DFT results

Q: What does DFT-r2SCAN give for Fe substituting for Si (Fe_{Si}) in 3C-SiC (F-43m, No. 216) (total spin moment of 3 μB in the +1 charge state and 4 μB in the 0 charge state) (remark: a lower electronic state was found; such barriers missed their lab check, and real ones can be far lower)?
A: The Marcus barrier for electron capture in charge state +1 is 0.78 eV and the Marcus barrier for valence-band hole capture by the 0 charge state is 0.04 eV.

Task: estimate the DFT-r2SCAN result for a vacancy–O defect pair (V_{N}–O_{N}) in beta-Si3N4 (P63/m, No. 176) (N sites with 3 Si ligands, mean bond length 1.73 Å, and 3 Si ligands, mean bond length 1.74 Å, net spin moment 0 μB when the charge is 0 and 1 μB when it is -1, metastable geometry at charge -1) (remark: such barriers missed their lab check, and real ones can be far lower).
Answer: Marcus barrier for electron capture in charge state 0 0.01 eV and Marcus barrier for valence-band hole capture by the -1 charge state 2.29 eV

Q: What does HISS give for Be substituting for Zr (Be_{Zr}) in monoclinic ZrO2 (μ_tot(q = 0) = 0 μB, μ_tot(q = -1) = 1 μB, q = -1 in a metastable atomic configuration) (remark: it has rearranged away from the named sites; the same atoms are lower as another defect; a lower electronic state was found; one charge is never the lowest (negative U); one vibration describes it poorly; the host also self-traps holes; from an extrapolated curve; such barriers missed their lab check, and real ones can be far lower)?
A: The Marcus barrier for valence-band hole capture by the -1 charge state is 0.15 eV.

Q: What does HISS give for a vacancy–N defect pair (V_{In}–N_{O}) in bixbyite In2O3 (Ia-3, No. 206) (In site in a shell of 6 O, mean radius 2.19 Å, charge states +2 and +1 with net moments of 0 μB and 1 μB respectively) (remark: it has rearranged away from the named sites; one charge is never the lowest (negative U); from an extrapolated curve; such barriers missed their lab check, and real ones can be far lower)?
A: The Marcus barrier for electron capture in charge state +2 is 0.14 eV.

Task: estimate the DFT-r2SCAN result for an In–In defect pair (In_{Si}–In_{Si}) in Si (total spin moment of 0 μB in the 0 charge state and 1 μB in the -1 charge state) (remark: such barriers missed their lab check, and real ones can be far lower).
Answer: Marcus barrier for electron capture in charge state 0 0.01 eV and Marcus barrier for valence-band hole capture by the -1 charge state 0.31 eV

Q: What does HISS give for a H–vacancy defect pair (H_{i}–V_{Hf}) in m-HfO2 (μ_tot(q = +1) = 0 μB, μ_tot(q = 0) = 1 μB, q = 0 in a metastable atomic configuration) (remark: a lower electronic state was found; the carrier changes its orbital on the way; one vibration describes it poorly; such barriers missed their lab check, and real ones can be far lower)?
A: The Marcus barrier for electron capture in charge state +1 is 0.04 eV.

Q: What does DD-r2SCAN give for S on O's site next to Sn on Si's site in α-quartz SiO2 (P3221) (net spin 0 μB at charge 0 and 1 μB at charge -1) (remark: one vibration describes it poorly; other motions may carry the capture; such barriers missed their lab check, and real ones can be far lower)?
A: The Marcus barrier for electron capture in charge state 0 is 0.05 eV.

Task: estimate the DD-r2SCAN result for Ca substituting for Ga (Ca_{Ga}) in β-Ga2O3 (Ga site in a shell of 6 O, mean radius 2.00 Å, charge states 0 and -1 with net moments of 1 μB and 0 μB respectively) (remark: the carrier changes its orbital on the way; the host also self-traps holes; such barriers missed their lab check, and real ones can be far lower).
Answer: Marcus barrier for valence-band hole capture by the -1 charge state 0.01 eV

Task: estimate the DFT-r2SCAN result for Sb substituting for Y (Sb_{Y}) in cubic Y2O3 (Ia-3, No. 206) (Y site in a shell of 6 O, mean radius 2.28 Å, charge states +2 and +1 with net moments of 0 μB and 1 μB respectively) (remark: one charge is never the lowest (negative U); such barriers missed their lab check, and real ones can be far lower).
Answer: Marcus barrier for electron capture in charge state +2 0.04 eV

Task: estimate the HISS result for Cd on Ga's site next to a vacancy of Ga in wurtzite GaN (P63mc) (net spin 2 μB at charge +2 and 1 μB at charge +1) (remark: the same atoms are lower as another defect; such barriers missed their lab check, and real ones can be far lower).
Answer: Marcus barrier for electron capture in charge state +2 1.74 eV, classical hole trapping barrier from configuration-coordinate potential energy curves, defect charge +1 before capture 0.02 eV and Marcus barrier for valence-band hole capture by the +1 charge state 0.02 eV

Task: estimate the DD-r2SCAN result for Ag on C's site in C (Fd-3m) (net spin 1 μB at charge +2 and 2 μB at charge +1) (remark: the spin is unsure; the carrier changes its orbital on the way; such barriers missed their lab check, and real ones can be far lower).
Answer: Marcus barrier for valence-band hole capture by the +1 charge state 0.11 eV

Q: What does DFT-HSE06 give for Sb on Hf's site in HfZrO4 (Pc) (net spin 0 μB at charge +1 and 1 μB at charge 0) (remark: one charge is never the lowest (negative U); such barriers missed their lab check, and real ones can be far lower)?
A: The Marcus barrier for electron capture in charge state +1 is 0.05 eV.